Simulation summary

## rutile cell of 16 TiO2 formula units in which 2 In and 1 W occupy Ti sites, lowest arrangement found, stress-free, space group P1, the ideal rutile cell's axes a ≤ b
DFT-LDA results
remark: not checked against measurements; the rutile cell can't hold a distortion that may lower it
lattice constant a: 4.594 Å
lattice constant b: 4.610 Å
lattice constant c: 2.967 Å
volume per formula unit: 31.42 Å³
largest deviation of a cell angle from 90°: 0.5 degrees

## zinc blende AlN with Ti on 8.33% of the cation sites and C on 8.33% of the anion sites, stress-free, one quasi-random Al44Ti4C4N44 cell
r2SCAN meta-GGA results
remark: not checked against measurements
lattice constant a: 4.405 Å

## CaO in the rock-salt structure with Ba occupying 1 of the 16 Ca sites in the cell, stress-free, space group Im-3m, pseudocubic axes a ≤ b ≤ c
r²SCAN+rVV10 results
remark: not checked against measurements
lattice constant a: 4.833 Å
lattice constant b: 4.833 Å
lattice constant c: 4.833 Å
volume per formula unit: 28.23 Å³

## Gd-doped layered hexagonal GaN (33.3% of cation sites, layers held flat), clamped to the wurtzite phase's (0001) plane at 0% biaxial strain, one quasi-random Ga32Gd16N48 cell
r2SCAN meta-GGA results
remark: not checked against measurements
lattice constant a: 3.413 Å
lattice constant c: 5.399 Å